Computed values

Compound & Space group & System & Theory & Theoretical minimum direct energy gap [eV] \\
\hline
SnSSe & C2/m & -0.5% uniaxial deformation along [010] & PBE+D3(BJ) & 1.033 \\